[DFT-r2SCAN] ScAlO3 (R-3), (11-20) surface, 5.0 Å film: surface formation energy = 1.6 J m⁻²
[DFT-PBE] zirconium oxide (ZrO2), (010) film, about 10 Å thick, with S for the outermost O: average nearest-neighbour interatomic distance = 2.183 Å, distance between the outermost atomic planes = 10.02 Å, distance from a substituent to the closest unsubstituted atom of the slab = 2.619 Å
[DFT (LDA)] aluminum nitride (AlN), (10-10) facet, 13.5 Å film: EA = 2.9 eV; vs experiment: AlN (P63mc): electron affinity = 1.9 eV
[GFN1-xTB (tight binding)] Al6P2As3Sb (Cm): atomic volume = 22 Å³ per atom